Simulation summary

## isolated Cs atom on defective free-standing ML 1T-ZrS2 (one V_S, upper S sublayer), initial adsorption site, atom arriving from below
r²SCAN+rVV10 results
atoms-in-molecules (AIM) charge on Cs: 0.90 e
shortest Cs–S distance d_min: 3.40 Å